At the r2SCAN+rVV10 level, the (0001) BaMg2P2 surface [P-3m1, no. 164] (terminated by Mg over P) shows a tensile surface stress averaged over directions of 1.0 N/m.
According to r2SCAN+rVV10, electron self-trapping in SbSe2 [C2/m, no. 12] (remark: no self-trapped carrier was found) has a trapping energy of 0.00 eV.
According to r2SCAN+rVV10 with HSE06 band edges, Li replacing Ca in Ca5Sn2As6 [Pbam, no. 55] (site 4g at 0.12 0.24 0, in the growth that favours it most) has a formation energy with Fermi level in mid gap of 0.23 eV.
According to r2SCAN+U, the (101) surface of Ba2FeGe2O7 [P-421m] (ending in O over Ba, 2 O, Ge and FeO, from the bulk band edges) has an ionization potential of 3.72 eV.
At the r2SCAN+U level, the (100) cubic perovskite KNiF3 surface (terminated by KF over NiF2 and, on the other side, terminated by NiF2 over KF) shows a mean surface energy of 0.60 J/m², a filled surface states above valence top of 0.15 eV, an empty surface states below conduction bottom of 0.69 eV and a mean tensile surface stress averaged over directions of 1.1 N/m.
According to r2SCAN with HSE06 band edges, a H interstitial in perovskite SrSnO3 [Pnma, no. 62] (in the growth that favours it most) has a formation energy with Fermi level in mid gap of 0.15 eV.
At the DFT-HSE06 level, V(Ca)-mediated In(Ca) diffusion in CaF2 [Fm-3m, no. 225] (fluorite-type, 1- charge state) shows a migration barrier (in all three dimensions) of 2.28 eV and a top of the highest hop in which the guest moves of 2.28 eV.
At the DFT-HSE06 level, a F interstitial paired with Mg replacing Hf in baddeleyite-type HfO2 (remark: Mg_Hf–F_i can rearrange into a lower defect; F_i can rearrange into a lower defect) shows a binding energy (positive if they attract) (Mg_Hf(-2) + F_i(-1) → Mg_Hf–F_i(-3)) of -0.06 eV.
According to r2SCAN+rVV10 with HSE06 band edges, Co replacing Sn in Cs2CdSn3Se8 [P212121, no. 19] (site 4a at 0.23 0.43 0.98, in the growth that favours it most) has a formation energy with Fermi level at valence band top (charge +1) of 1.21 eV, a formation energy with Fermi level at valence band top (charge 0) of 1.65 eV, a formation energy with Fermi level at valence band top (charge -1) of 2.52 eV and a formation energy with Fermi level at valence band top (charge -2) of 4.20 eV.
At the r2SCAN+rVV10 with HSE06 band edges level, the Te self-interstitial in BiSbTe3 [P2/m, no. 10] shows a transition level above valence band (+4/0) of 0.09 eV and a transition level below conduction band (+4/0) of 0.55 eV.
At the DFT-r2SCAN level, the (310) Nb4MoSb4 surface [I4/m, no. 87] (terminated by Sb (out of NbSb) over Nb, Sb, Nb (out of NbSb) and Mo) shows a work function of 4.69 eV.
According to DFT-r2SCAN, the (0001) FeTa3S6 surface [P6322, no. 182] (terminated by half a layer of Fe over 3 S) has a tensile surface stress averaged over directions of -0.3 N/m.
At the r2SCAN+U level, a configurationally random alloy of Gd0.125Y0.875VO3 [Pnma, no. 62] shows a volume of 11.3 Å³ per atom.
At the r2SCAN+rVV10 with HSE06 band edges level, Te replacing As in orthorhombic SiAs2 (site 4h at 0.1 0.61 0.5) (remark: further charges may be stable) shows an emission width at 300 K (hole capture at charge 0) of 0.30 eV.
According to r2SCAN with HSE06 band edges, the S self-interstitial in hexagonal Y2O2S (in the growth that favours it most) (remark: further charges may be stable) has a formation energy with Fermi level in mid gap of 3.44 eV.
At the DFT-r2SCAN level, the (100) Pd5SnP surface [P4/mmm, no. 123] (terminated by Pd3P over Pd2Sn) shows a work function of 4.85 eV.
According to r2SCAN with HSE06 band edges, Ca vacancy in Ca2PtSnO6 [P21/c] (remark: further charges may be stable) has a unpaired electrons (charge -1) of 1 and a unpaired electrons (charge -2) of 0.00.
According to r2SCAN+U, the (10-1) NaCr3O8 surface [C2/m, no. 12] (terminated by 2 O over 2 O and Cr, from the bulk band edges) has an electron affinity of 5.60 eV.
According to DFT-r2SCAN, dilute-limit Sc incorporation in CoCu2Al7 [P4/mnc, no. 128] (remark: it replaces Al) has a heat of solution at saturation of 1.19 eV and a change of volume of 7.0 Å³ per solute atom.
According to r2SCAN+U, a neutral missing vanadium atom in V2SiO4 [Pnma, no. 62] (site 4a at 0 0 0, V-rich) has a formation energy of 1.25 eV.
At the r2SCAN with HSE06 band edges level, H vacancy in NaBH4 [P42/nmc] (in equilibrium with the phases into which the crystal would decompose) shows a formation energy with Fermi level at valence band top (charge +1) of -2.63 eV and a formation energy with Fermi level at valence band top (charge 0) of 1.39 eV.
According to r2SCAN+rVV10 with HSE06 band edges, a Se-on-Hg antisite defect in HgZnSe2 [Pna21, no. 33] has an emission width at 300 K (electron capture at charge +1) of 0.36 eV.
According to DFT-HSE06, the (20-1) Ag2InGaTe2Se2 surface [C2, no. 5] (terminated by AgInTe2 over AgGaSe2, from the bulk band edges) has an ionization potential of 5.72 eV.
According to DFT-r2SCAN, the (110) Mn3GaN surface [Pm-3m, no. 221] (terminated by 2 Mn over MnGaN) has a work function of 3.63 eV.